Calculated properties

Calculations on Zn8Pd (space group I4/mmm) with DFT (PBEsol) yield an E_f of -0.13 eV per atom.